DFT results

PBEsol predicts that Nb2Mo2CN2 (Imm2, #44) (remark: without LO-TO splitting) has a highest Γ-point phonon frequency of 675 cm⁻¹. PET-OMAD-S (machine-learned potential) gives MgZn7S6Se2 (P3m1, #156) a bulk modulus B0 of 70 GPa. PBEsol predicts that Sr2CN2F2 (P-3m1, #164) (+0.5% uniaxial strain along [1-100]) (remark: without LO-TO splitting) has a highest Γ-point phonon frequency of 2099 cm⁻¹. HSE06 predicts that ordered Sn0.125Ge0.125Si0.75 (P-42m, #111) has a theoretical band-gap energy of 0.70 eV. LDA gives ordered Ba0.75Ca0.25 (Pm-3m, #221) a mean atomic volume of 49.4 Å³/atom. HSE06 predicts that NaKS (P4/nmm, #129) has a theoretical band-gap energy of 2.71 eV. r2SCANh predicts that AgSiP (R3m, #160) has a theoretical band-gap energy of 1.50 eV. PET-MAD-S 1.6 (machine-learned potential) gives Be2Hg2STe3 (Pmm2, #25) (remark: without LO-TO splitting) a highest Γ-point phonon frequency of 476 cm⁻¹. r2SCAN predicts that Sc3GaAlN5 (I4mm) has a conduction-band effective mass of 0.28 m₀. rev-vdW-DF2 predicts that YHfZr (P3m1) has a mean atomic volume of 25.0 Å³/atom. N12 gives AuSn2Bi3 (Cc, #9) (remark: doubtful: it includes the strain energy of another functional's geometry) an E_form of 0.12 eV atom⁻¹. r2SCAN predicts that Rb2AlF6 (P-3m1) has a bulk modulus B0 of 32 GPa. r2SCAN+rVV10 predicts that ordered P2Se0.5S0.5 (P-1, #2) has an a of 5.724 Å, a b-axis length of 6.492 Å, a lattice constant c of 7.996 Å, a density of 2.820 g/cm³ and an average nearest-neighbor distance of 2.208 Å. r2SCAN gives In4N2PAs (I-4) (+3% biaxial strain in the (001) plane) (remark: without LO-TO splitting) a highest Γ-point phonon frequency of 486 cm⁻¹. r2SCAN gives SrInSn (P63mc) (on the lattice of SrHgSn) a DOS within ~0.2 eV of EF of 0.723 states/eV per atom. vdW-DF2 predicts that PtAg3 (Pm-3m, #221) (+2% uniaxial strain along [001]) has a lowest optical phonon frequency at Γ (imaginary shown as negative) of 81.47 cm⁻¹.